We ran r²SCAN+rVV10 on NbWS2Te2 (space group P3m1) (remark: doubtful: it includes the strain energy of another functional's geometry) and found that its formation energy per atom is -0.63 eV atom⁻¹.